r2SCAN+rVV10 run on cluster of 5 Co atoms on the bare TiC(100) surface, lowest-energy 3D or upright configuration finished: shortest Co-Co distance within the cluster = 2.27 Å, shortest distance to a surface C atom = 1.85 Å, net Bader charge on the cluster = 0.36 e, net Hirshfeld spin moment on the cluster = 8.2 μB, adhesion energy against the free cluster frozen in this shape (positive if bound) = 8.82 eV
GGA-PBEsol run on a 5-atom Co cluster on bare RuO2(110), lowest heaped or upright form (remark: the slab's magnetism may be an artefact) finished: shortest Co-Co distance within the cluster = 2.21 Å, shortest distance to a surface O atom = 1.84 Å, net Bader charge on the cluster = 2.04 e, net Hirshfeld spin moment on the cluster = 9.7 μB, adhesion energy against the free cluster frozen in this shape (positive if bound) = 10.20 eV
r2SCAN+rVV10 run on Co5 cluster on Ag(111), lowest-energy 3D or upright configuration finished: shortest Co-Co distance within the cluster = 2.23 Å, shortest distance to a surface Ag atom = 2.61 Å, net Bader charge on the cluster = 0.54 e, net Hirshfeld spin moment on the cluster = 10.5 μB, adhesion energy against the free cluster frozen in this shape (positive if bound) = 6.14 eV
GGA-PBEsol run on Co4 cluster adsorbed on the bare TiN(111) surface with Ti termination, lowest-energy 3D or upright configuration (remark: the slab's magnetism may be an artefact; its magnetic state differs between methods) finished: shortest Co-Co distance within the cluster = 2.24 Å, shortest distance to a surface Ti atom = 2.34 Å, net Bader charge on the cluster = -2.13 e, net Hirshfeld spin moment on the cluster = 4.6 μB, adhesion energy against the free cluster frozen in this shape (positive if bound) = 10.55 eV
r2SCAN+rVV10 run on Co_2 cluster on 1L-MoSe2, lowest-energy 3D or upright configuration finished: shortest Co-Co distance within the cluster = 2.18 Å, shortest distance to a surface Se atom = 2.31 Å, net Bader charge on the cluster = 0.29 e, net Hirshfeld spin moment on the cluster = 4.1 μB, adhesion energy against the free cluster frozen in this shape (positive if bound) = 2.14 eV
GGA-PBEsol run on 6-atom Co cluster on bare β-Mo2N(001), lowest-energy 3D or upright configuration (remark: the program warned about an electronic state) finished: shortest Co-Co distance within the cluster = 2.17 Å, shortest distance to a surface N atom = 1.82 Å, net Bader charge on the cluster = -0.35 e, net Hirshfeld spin moment on the cluster = 7.9 μB, adhesion energy against the free cluster frozen in this shape (positive if bound) = 12.99 eV
r2SCAN+rVV10 run on Co_3 on ML 1T-HfS2, most stable of the structures adsorbed flat finished: shortest Co-Co distance within the cluster = 2.44 Å, shortest distance to a surface S atom = 2.12 Å, net Bader charge on the cluster = 0.80 e, net Hirshfeld spin moment on the cluster = 3.5 μB, adhesion energy against the free cluster frozen in this shape (positive if bound) = 6.69 eV
r2SCAN+rVV10 run on Co_4 on Ru(0001)-(2×2)-O (0.25 ML, hcp sites), most stable of the structures adsorbed flat (remark: the slab's magnetism may be an artefact) finished: shortest Co-Co distance within the cluster = 2.29 Å, shortest distance to a surface O atom = 1.95 Å, net Bader charge on the cluster = 1.25 e, net Hirshfeld spin moment on the cluster = 8.1 μB, adhesion energy against the free cluster frozen in this shape (positive if bound) = 8.94 eV
r2SCAN+rVV10 run on a 2-atom Co cluster on α-cristobalite SiO2(101) with 4.9 F per nm², lowest flat-lying form (remark: the flat form isn't level) finished: shortest Co-Co distance within the cluster = 2.17 Å, shortest distance to a surface O atom = 2.05 Å, net Bader charge on the cluster = 0.56 e, net Hirshfeld spin moment on the cluster = 4.0 μB, adhesion energy against the free cluster frozen in this shape (positive if bound) = 0.86 eV
r2SCAN+rVV10 run on a 2-atom Co cluster on bare MgO(100), lowest flat-lying form finished: shortest Co-Co distance within the cluster = 2.18 Å, shortest distance to a surface O atom = 1.94 Å, net Bader charge on the cluster = -0.20 e, net Hirshfeld spin moment on the cluster = 4.0 μB, adhesion energy against the free cluster frozen in this shape (positive if bound) = 2.09 eV
r2SCAN+rVV10 run on Co6 cluster adsorbed on the bare WC(0001) surface with W termination, most stable of the structures adsorbed flat finished: shortest Co-Co distance within the cluster = 2.54 Å, shortest distance to a surface W atom = 2.42 Å, net Bader charge on the cluster = -1.30 e, net Hirshfeld spin moment on the cluster = 10.2 μB, adhesion energy against the free cluster frozen in this shape (positive if bound) = 16.57 eV
RPBE run on Co(0001)-supported Co4 cluster, most stable of the structures adsorbed flat finished: shortest Co-Co distance within the cluster = 2.41 Å, shortest distance to a surface Co atom = 2.34 Å, net Bader charge on the cluster = 0.11 e, net Hirshfeld spin moment on the cluster = 8.2 μB, adhesion energy against the free cluster frozen in this shape (positive if bound) = 8.09 eV
r2SCAN+rVV10 run on Co_3 cluster on 1L-WSe2, lowest-energy 3D or upright configuration finished: shortest Co-Co distance within the cluster = 2.21 Å, shortest distance to a surface Se atom = 2.25 Å, net Bader charge on the cluster = 0.46 e, net Hirshfeld spin moment on the cluster = 5.1 μB, adhesion energy against the free cluster frozen in this shape (positive if bound) = 2.54 eV